DFT results

PBE+D3(BJ) predicts that a neutral Sb monovacancy (next to 2 Se and 4 Te) in Sb4Se3Te3 [P-1] (supercell size: 30 atoms) has an avg. 1NN radial relaxation around the defect (+ outward, − inward) of 0.004 Å and a largest displacement magnitude among host-lattice atoms of 0.363 Å.

DFT-PBE gives a neutral Mo monovacancy in MoSiC2 [P6_3mc] (supercell size: 32 atoms) an avg. 1NN radial relaxation around the defect (+ outward, − inward) of 0.146 Å and a largest displacement magnitude among host-lattice atoms of 0.174 Å.